Ag3Ga3TaY (P-4m2) was studied in DFT-PBEsol (remark: doubtful), where its density of states within about 0.2 eV of the Fermi level equals 0.516 states/eV per atom.
Pt2Mo-type VNi2 (Immm) (+2% uniaxial strain along [100], other dimensions held) was studied in DFT-PBEsol, where its density of states within about 0.2 eV of the Fermi level equals 0.899 states/eV per atom, its mean Fermi velocity equals 3.299 10⁵ m/s, its energy relative to the unstrained cell equals 4.874 meV/atom and its uniaxial stress, positive in tension equals 6.618 GPa.
Within revPBE, L10 FeNi (P4/mmm) (uniaxially strained by +3% along [001]) is found to have a density of states within about 0.2 eV of the Fermi level of 0.657 states/eV per atom, a mean Fermi velocity of 4.606 10⁵ m/s, a spin polarisation near the Fermi level of -50.05 %, a largest spin moment on one atom of 2.703 μB, an energy relative to the unstrained cell of 6.674 meV/atom and a uniaxial stress, positive in tension of 5.282 GPa. Experimentally, unstrained Fe0.5Ni0.5 (alloy, Fm-3m) has an ordered moment of 2.6 μB (for Fe, neutron diffraction and magnetometry).
Within DFT-PBE, La2Sb (I4/mmm) (ε_biax = -2% in the (001) plane) is found to have a density of states within about 0.2 eV of the Fermi level of 1.331 states/eV per atom, an energy relative to the unstrained cell of 7.967 meV/atom and a mean in-plane stress, positive in tension of -2.035 GPa.
silicon carbide (SiC) (P63/mmc) was studied in DFT-r2SCAN, where its density of states within about 0.2 eV of the Fermi level equals 0.072 states/eV per atom and its energy relative to the P63mc (form 1) structure equals 860.7 meV/atom.
Within DFT-PBEsol, CrH2 (Fm-3m) (remark: not the ground state) is found to have a density of states within about 0.2 eV of the Fermi level of 0.653 states/eV per atom, a mean Fermi velocity of 3.300 10⁵ m/s and a largest spin moment on one atom of 0.001 μB.
Within DFT-PBEsol, Bi2Se (I41/amd) (remark: doubtful) is found to have a density of states within about 0.2 eV of the Fermi level of 0.430 states/eV per atom.
Within DFT-r2SCAN, bismuth (Bi) (P4/nmm) (under an applied pressure of 4.5 GPa) is found to have a density of states within about 0.2 eV of the Fermi level of 0.516 states/eV per atom and a mean Fermi velocity of 14.52 10⁵ m/s.
Within DFT-PBEsol, shandite Ni3S2Sn2 (under an applied pressure of 10 GPa) is found to have a density of states within about 0.2 eV of the Fermi level of 0.463 states/eV per atom.
Within rev-vdW-DF2, GaGe2InTe5 (P3m1) is found to have a density of states within about 0.2 eV of the Fermi level of 0.340 states/eV per atom.
Within PBE+D3, AsTe (Fm-3m) (remark: doubtful) is found to have a density of states within about 0.2 eV of the Fermi level of 0.556 states/eV per atom and a mean Fermi velocity of 14.56 10⁵ m/s.
BNi6Si2 (P-62m) (ε_biax = -1% in the (0001) plane) was studied in PBE+D2, where its density of states within about 0.2 eV of the Fermi level equals 0.445 states/eV per atom.
Within PBEsol+SOC, fcc copper is found to have a density of states within about 0.2 eV of the Fermi level of 0.305 states/eV per atom and a mean Fermi velocity of 10.82 10⁵ m/s.
SiAl7 (P4/mmm) was studied in WC, where its density of states within about 0.2 eV of the Fermi level equals 0.394 states/eV per atom.
Ga4Sn3Ge (I-42m) was studied in RPBE (remark: doubtful), where its density of states within about 0.2 eV of the Fermi level equals 0.438 states/eV per atom.
Within DFT-PBEsol, C15 Mo2Zr (uniaxial [110] strain of +1.6%, laterally clamped) is found to have a density of states within about 0.2 eV of the Fermi level of 0.554 states/eV per atom, an energy relative to the unstrained cell of 3.852 meV/atom and a uniaxial stress, positive in tension of 4.451 GPa.